Computed values

a-InGaZnO (In:Ga:Zn = 1:3:6), O atom (bonded to 1 Ga and 2 Zn at 1.85 to 1.96 Å), pristine, quenched model 7 | r²SCAN with semicore states (remark: such values missed their lab check; a learned potential made the glass) | C_Q(¹⁷O) 5.45 MHz
Si0.5Ge0.5(100)-(2×1):H (one H per dimer atom), etch step (*Ge)GeH3 + *Ge-H → *Ge + *Ge + GeH4(g) (GeH4 leaving, with a neighbour's H; once the site has reacted with 2 H2), in-plane cell area of 1.22 nm² | r²SCAN+rVV10 (remark: this method missed its lab check on barriers; may include the relief of strain in an etched pit; one random arrangement of the alloy) | backward activation energy E_a,b (adsorbed products as reference) 0.52 eV
reaction O3* → O2* + O* on Rh(111) precovered with 1.3 hfac per nm², 1.57 nm² cell, hfac: hexafluoroacetylacetonate | harmonic transition-state theory on r²SCAN+rVV10//rev-vdW-DF2 (remark: the same calculation in rev-vdW-DF2 missed its lab check on clean surfaces' barriers; no saddle, as the path falls straight to the products; the slab's lower magnetic state isn't used; may be too fast, as any rise to the separated fragments isn't counted; a reactant or product has no intact minimum) | log10(k_rev/s⁻¹) at 300 °C, per site at unit coverages -9.1
Pbcn HfO2 (101) slab in vacuum (8 cation layers), Miller indices referred to a 4.9 × 5.7 × 5.2 Å cell, 2 H2O adsorbed per 41 Å² surface cell on each side | r²SCAN+rVV10 (remark: not checked against measurements) | average cation Bader charge in cation layer 1 from the surface (averaged over both surfaces) 2.64 e | average cation Bader charge in cation layer 2 from the surface (averaged over both surfaces) 2.69 e | average cation Bader charge in cation layer 3 from the surface (averaged over both surfaces) 2.67 e | average cation Bader charge in cation layer 4 from the surface (averaged over both surfaces) 2.67 e
rhodium silicide (Rh2Si) [Pnma, orthorhombic], isostructural with Co2Si, axes chosen so that b < a < c, pulled parallel to [001], only the axial stress nonzero | RPBE | true stress at 13.8% elongation 9.52 GPa | true stress at 15% elongation 9.59 GPa | true stress at 17.5% elongation 9.80 GPa | true stress at 20% elongation 9.83 GPa | true stress at 22.5% elongation 9.67 GPa | true stress at 25% elongation 9.34 GPa
a-In-Zn-O (cation ratio In:Zn = 1:1), O atom (bonded to 3 In and 1 Zn; to 4 In without the defect; 3.08 Å from the defect) at an O vacancy (charge +2; the missing O was bonded to 2 In and 2 Zn; nearest metals Zn at 2.1 Å, In at 2.3 Å, Zn at 2.5 Å, In at 3.0 Å and In at 3.6 Å) | DFT (r2SCAN) (remark: such values missed their lab check; a learned potential made the glass; includes a lasting rearrangement of the glass) | C_Q(¹⁷O) 3.34 MHz | quadrupole asymmetry parameter η 0.41
(10-14) surface of NiCl2 with one extra NiCl2 unit, reaction Ni* + 2 Cl* + 2 H2(g) → NiH2(g) + 2 HCl(g) at the added Ni atom (originally bonded to 4 Cl), cell area 1.44 nm² | RPBE//r²SCAN+rVV10 (remark: r2SCAN+rVV10 missed its lab check on which materials etch; another spin state is close in energy; its electronic state is in doubt) | ΔE_rxn per atom removed (overall reaction) 3.06 eV
aqueous conversion of [Ce(C4H4O6)(OH)(H2O)5] (distorted pentagonal bipyramidal, doublet, ligand bound by 1 carboxyl O, protonated at alcohol O ×2) to [Ce(C4H4O6)(OH)(H2O)4] (dodecahedral, doublet, ligand bound by 1 alcohol OH and 2 carboxyl O, protonated at alcohol O and coordinated alcohol O), balanced by liquid water; ligand, in any protonation state: L-tartrate | PBE0-D3(BJ)/SMD//B3LYP-D4 with no outer waters (remark: not checked against measurements) | standard free energy change ΔG° at 25 °C 10.0 kJ/mol
reaction ScCp2Cl* + SiCl3* → ScCp2* + SiCl4* on Sc/Si-terminated ScSi(010) (axes c < a < b) | harmonic transition-state theory on r²SCAN+rVV10//rev-vdW-DF2 (remark: the same calculation in rev-vdW-DF2 missed its lab check on barriers; the path's real top is probably higher; only an estimate, as no saddle converged; a reactant or product has no intact minimum) | log10 of the forward rate constant in site⁻¹ s⁻¹ at 200 °C and unit coverages -6.1 | log10 of the forward rate constant in site⁻¹ s⁻¹ at 300 °C and unit coverages -2.9 | log10 of the forward rate constant in site⁻¹ s⁻¹ at 400 °C and unit coverages -0.6
AlN (aluminum nitride), Cr(Al) defect, charge 0, spin 3/2, about Cs symmetry, nucleus: Al with 4 N at 1.88 to 1.90 Å, 3.13 Å from the atom with the most spin, mean of 2 alike | hybrid DFT (HSE06) (remark: the isotropic part lacks core polarization) | aluminum-27 A-tensor principal value closest to zero 7.80 MHz | intermediate-magnitude principal value of the ²⁷Al hyperfine tensor 8.10 MHz | principal ²⁷Al hyperfine coupling of largest magnitude 10.3 MHz
H-passivated diamond(111) surface, with every outermost C atom capped by one H, ordered monolayer of the alkene C20H40 (C-H* + R-CH=CH2 → C-CH2CH2R*, R = octadecyl), 4.56 × 10¹⁴ molecules/cm², 1 per cell | optB88-vdW on rev-vdW-DF2 geometries (remark: this kind of calculation missed its lab check; such changes were mostly too negative) | Φ_coated − Φ_uncoated (step in E_vac at zero band bending) -0.42 eV
amorphous In-Ga oxide (In:Ga = 1:1), In atom (bonded to 5 O; 3.38 Å from the defect) at an O vacancy with one H 2.1 Å away (charge -1; as H on metal; the missing O was bonded to 2 In and 1 Ga; the metals nearest to the vacant site are Ga at 1.6 Å, In at 2.0 Å, In at 2.2 Å, In at 3.7 Å and Ga at 3.7 Å) | DFT (r2SCAN) (remark: such values missed their lab check, which had only other elements; a learned potential made the glass; it may ionize in a larger cell; metals trap two of the electrons, and in HSE06 such forms are almost never as stable as charge +1) | ¹¹⁵In quadrupolar coupling constant C_Q 176 MHz | quadrupole asymmetry parameter η 0.64
amorphous-phase Ga2O3, O atom (bonded to 2 Ga; 3.88 Å from the defect) at interstitial H (charge -1; as H on metal; nearest metals Ga at 1.5 Å, Ga at 2.6 Å, Ga at 3.4 Å, Ga at 3.4 Å and Ga at 3.5 Å) | DFT (r2SCAN) (remark: such values missed their lab check; a learned potential made the glass; usually not the lowest form at this charge) | C_Q(¹⁷O) -6.58 MHz | quadrupole asymmetry parameter η 0.33
bare Ir(111), band of the antisymmetric deformation of CH3 bonded to Pt (mixed with the antisymmetric deformation of CH3 bonded to C; antisymmetric deformation of CH3 bonded to Ir; 5 modes per cell) at the reacting site after the step Pt(MeCp)Me3 → Pt(MeCp)Me2* + Me*, 1.0 nm² cell | r²SCAN+rVV10 (remark: such values missed their lab check in r2SCAN+rVV10; other bonds also changed, which the equation doesn't show; the product may have lower forms) | intensity-weighted band center in the harmonic approximation 1445 cm^-1 | harmonic vibrational frequency upon H-to-D isotopic substitution 1052 cm^-1
amorphous Al2O3 with 7.2 F atoms/nm², I atom (bonded to Si, and to Al of the surface) of intact adsorbed SiH2I2, surface coverage 0.90 nm⁻² | r²SCAN+rVV10 (remark: one small patch, and a learned potential made the glass; the surface is metastable, as it has a lower form) | r(I-Si) 2.49 angstrom | bond length between adsorbate I and surface Al 2.97 angstrom | perpendicular height above the outermost heavy atom of the adsorbate-free substrate 1.0 angstrom
HfZrO4 [Pc], Al on Hf's site next to C on O's site, polar orthorhombic phase, Hf and Zr in alternate (001) planes, charge +3, at a 3-fold site of O, C1 symmetry, local vibrational mode: the 2nd highest of 3, an asymmetric O-C-O stretch | DFT (r2SCAN) (remark: its lab check passed, but had no case like this) | harmonic vibrational frequency 1276 cm^-1 | harmonic frequency with ¹³C substituted for ¹²C at the defect C atom 1243 cm^-1 | harmonic LVM frequency with one ¹⁶O located 1.30 Å from the defect C replaced by ¹⁸O 1258 cm^-1
the reaction TiCpCl3* → TiCpCl2* + Cl* on Si/Ti-terminated Ti5Si3(0001) | optB88-vdW//rev-vdW-DF2 (remark: the same calculation in rev-vdW-DF2 missed its lab check; the program warned about an electronic state; the path may rise further; it probably has a faster way to split; only an estimate, as no saddle converged) | transition-state energy relative to the adsorbed reactant 0.01 eV | TS energy vs. gas-phase reactant -2.59 eV
InGaZnO4 (amorphous, low density, 4.75 g/cm³), In atom (neighbours O at 2.05, 2.13 and 2.16 Å; nearest metal Zn at 3.02 Å; 2.11 Å from the defect) with the most spin in its sphere at an O vacancy (charge +1; the missing O was bonded to 2 In and 1 Zn; nearest metals In at 2.1 Å, Zn at 2.4 Å, Zn at 2.8 Å, Zn at 3.7 Å and Ga at 4.0 Å) | HSE06 on r²SCAN geometries (remark: not checked against measurements; a learned potential made the glass; this method's Ga and In couplings were 30 to 70% too small in two measured radicals; the isotropic part lacks core polarization; this form is never the stable one in HSE06) | A_iso(¹¹⁵In) 7194 MHz | smallest-magnitude principal value of the ¹¹⁵In hyperfine tensor 7093 MHz | principal value of A(¹¹⁵In) with the second-largest magnitude 7093 MHz | principal ¹¹⁵In hyperfine coupling constant of greatest magnitude 7397 MHz
subsurface C_i beneath Al/Ru-terminated RuAl(110), areal carbon concentration 1.3 nm⁻², lowest-energy configuration with the atom in the first 2.15 Å below the surface | rev-vdW-DF2 | maximum host-atom displacement 0.78 angstrom | energy penalty for host lattice deformation 1.08 eV
cubic indium sesquioxide, Mg(In)-Zr(In) complex, charge +1, spin 1/2, on the In site with 6 O at a mean 2.18 Å and the In site with 6 O at a mean 2.19 Å, about C1 symmetry, nucleus: In with 6 O at 2.12 to 2.32 Å, 4.82 Å from the atom with the most spin | r²SCAN on HSE06 geometries (remark: the isotropic part lacks core polarization) | A_iso(¹¹⁵In) -79.7 MHz | ¹¹⁵In anisotropic HF coupling A_aniso (A∥ = A_iso + 2A_aniso) 1.99 MHz
tetragonal lead titanium oxide [P4mm, tetragonal], Cd(Pb) defect | DD-RSH-CAM | d_min(Cd–O), q = 0 2.36 angstrom | off-center displacement of Cd (charge state 0) 0.18 angstrom
TS2 for the aqueous H2O2 oxidation of the Ge-Si bond in the GeH2F-SiH3 cluster model of SiGe, 3 further explicit waters, etchant at 1 mol/L, multistep oxidation; at this point: Ge-O forms, Ge-Si breaks and O-O breaks | B3LYP-D4/C-PCM | internuclear distance of the scissile Ge–Si bond to the leaving group 2.485 angstrom | magnitude of the unstable-mode frequency 301 cm^-1 | length of the forming Ge–O bond 2.550 angstrom | angle between the incoming and leaving groups at the reaction center 44 deg
4H-SiC [P63mc], Cl on C's site next to Ti on Si's site, 4H polytype, charge -1, spin 1, on the quasi-cubic site of C and the quasi-cubic site of Si, about Cs symmetry, nucleus: Si with 3 C at 1.82 to 1.84 Å and 1 Cl at 2.22 Å, 3.8 Å from the atom with the most spin, mean of 2 alike | DD-PBE0 on HSE06 geometries (remark: the isotropic part lacks core polarization) | Si-29 contact hyperfine constant -18.9 MHz | b(²⁹Si) (A∥ = a + 2b) -1.84 MHz
a-Ga-Zn-O (cation ratio Ga:Zn = 2:1), O atom (bonded to 2 Ga and 2 Zn at 1.86 to 2.14 Å), pristine, quenched model 5 | LAK on r²SCAN geometries (remark: such values missed their lab check; a learned potential made the glass) | C_Q(¹⁷O) 1.60 MHz
vitreous GeSe, reaction Ge-Ge + HCl → Ge-Cl + H-Ge of one molecule with one Ge-Ge bond, typical single bond, r = 2.5 Å, attacked Ge (3 Se, 1 Ge), leaving Ge (4 Ge, at 82°, 107° and 112° to the bond) | transition-state theory on r²SCAN+rVV10 (remark: not checked against measurements; a learned potential made the glass; other bonds change too; may be several orders of magnitude too high; no tunnelling or back reaction) | log10 of the first-order rate constant in s⁻¹ at 25 °C for a molecule adjacent to the bond -3.9 | log10 of the reaction rate per bond in s⁻¹ at 25 °C, in equilibrium with the gas at 1 bar -21.2
α-cristobalite SiO2(101) with single silanols (one OH per surface Si) at 4.9 per nm², reaction O-Cr(acac)2* + H2O → O-Cr(OH)(acac)* + Hacac (co-reactant's ligand exchange; following O-H* + Cr(acac)3 → O-Cr(acac)2* + Hacac; the grafted Cr is bonded to one O and one OH of the surface), surface supercell of 1.63 nm² | transition-state theory on r²SCAN+rVV10 (remark: this method missed its lab check on barriers; a lower path may exist; the products lie above the transition state; the saddle may be that of another motion) | log rate (base 10, s⁻¹ per free site) with the gas at 1 Torr as the initial state, at 100 °C -2.6 | log rate (base 10, s⁻¹ per free site) with the gas at 1 Torr as the initial state, at 200 °C -1.7 | log rate (base 10, s⁻¹ per free site) with the gas at 1 Torr as the initial state, at 300 °C -1.2 | log rate (base 10, s⁻¹ per free site) with the gas at 1 Torr as the initial state, at 400 °C -0.7 | log10 of the rate coefficient in s⁻¹ for crossing the barrier out of the adsorbed state at 100 °C -2.4 | log10 of the rate coefficient in s⁻¹ for crossing the barrier out of the adsorbed state at 200 °C 0.8
Si in place of one Ti atom 2.2 Å below the TiN(100) surface | r²SCAN+rVV10 on rescaled rev-vdW-DF2 geometries (remark: the same calculation in rev-vdW-DF2 missed its lab check on pure metals; run without spin, though it may be magnetic) | formation energy of substitutional Si on the Ti site (referenced to the elemental solids) 4.26 eV
Si2CN4 (silicon carbodiimide nitride) [Aea2, orthorhombic], Sc(C) defect | r²SCAN with HSE06 band edges (remark: this method missed its lab check on levels) | E_ZPL (hole capture, initial charge -1) 2.91 eV | lattice reorganization energy λ (h⁺ capture, initial q = -1) 1.35 eV | PL band width W(300 K) for hole capture by the -1 state 0.69 eV
aqueous cleavage of the Si-N bond of Si(SiH3)2(NH2)-NHSiH3 (a cluster model of silicon-rich nitride) by water, associative route in pure H₂O, 3 explicit waters in addition to the reactants | ωB97M-V/C-PCM//B3LYP-D4 (remark: this method missed its lab check) | Gibbs free energy of association of the separated reactants into the reactant complex at 25 °C 23.9 kJ/mol | free energy of TS1 (Si–O formation with H transfer) relative to the isolated reactants at 25 °C 84.6 kJ/mol | Gibbs free energy at 25 °C of adduct intermediate Int1 referenced to the infinitely separated reactants 9.1 kJ/mol | relative Gibbs energy of TS2 (2 H transfers, 25 °C, separated reactants = 0) 83.5 kJ/mol | G_rel of intermediate 2 (adduct, 25 °C, reference: reactants at infinite separation) 43.5 kJ/mol | free energy of the third transition state (Si-N bond breaking with hydrogen transfer) with respect to the isolated reactants at 25 °C 65.3 kJ/mol
TaBr5* dissociation into TaBr4* and Br* on Si-terminated TaSi2(10-12) with 13.8 preadsorbed H atoms per nm², A = 1.53 nm² | harmonic transition-state theory on rev-vdW-DF2 (remark: this method missed its lab check on clean surfaces' barriers; it may split as it lands; may be too fast, as any rise to the separated fragments isn't counted) | decadic logarithm of the forward rate coefficient in s⁻¹ at 200 °C 5.1 | decadic logarithm of the forward rate coefficient in s⁻¹ at 300 °C 6.4 | decadic logarithm of the forward rate coefficient in s⁻¹ at 400 °C 7.3
RuF5 + HBr → RuBrF4 + HF (gas-phase protonolysis) | ωB97X-D3(BJ) | ΔS‡ at 298 K and 1 bar, quartet path, relative to separated reactants -148.6 J/(mol K) | zero-point energy contribution to the activation enthalpy on the quartet path relative to isolated reactants 1.3 kJ/mol
GaSb [F-43m], interstitial Zn at the Sb core of the 30° Shockley partial, Burgers vector 1/6⟨112⟩, line along ⟨110⟩, glide plane (111), core structure: glide set, with its core atoms paired along the line, one defect per 17.3 Å of line | HSE06 on r²SCAN geometries (remark: the same calculation in r2SCAN missed its lab check in Si; an electronic state is unsure) | E_b to the dislocation (q = 0, E_b > 0 attractive) 1.05 eV